Calculated properties

We ran AM05 on Ag2SiS3 [Cmc2_1, #36] and found that its harmonic mean of the directional hole effective masses is 0.746 m_e.
When MgZn3Te3Se [Amm2, #38] is calculated with optB88-vdW, the harmonic mean of the directional hole effective masses is 0.227 m_e.
We ran r²SCAN+D3(BJ)-ATM on CaCdZnS3 [Cm, #8] and found that its harmonic mean of the directional hole effective masses is 0.707 m_e.
When ZnSc2GeN4 [I-4] is calculated with vdW-DF3-opt1 (remark: doubtful), the harmonic mean of the directional hole effective masses is 3.279 m_e.
We ran PBEsol on In3Al2P5 [I-4m2, #119] and found that its harmonic mean of the directional hole effective masses is 0.231 m_e, its Hill-averaged shear modulus G_H is 36.71 GPa, its Young's modulus (Voigt–Reuss–Hill average) is 94.59 GPa, its C11 is 131.9 GPa and its C12 is 34.67 GPa.
When As2Se5 [Fdd2] is calculated with PBEsol, the harmonic mean of the directional hole effective masses is 1.877 m_e.
When Tl2HSBr [P2_1/m, #11] is calculated with HLE17, the harmonic mean of the directional hole effective masses is 1.161 m_e.
When LaTeF [P4/nmm, #129] is calculated with PBEsol, the harmonic mean of the directional hole effective masses is 0.379 m_e, the Hill-averaged shear modulus G_H is 38.20 GPa, the Young's modulus (Voigt–Reuss–Hill average) is 98.12 GPa, the C11 is 118.5 GPa and the C12 is 56.57 GPa.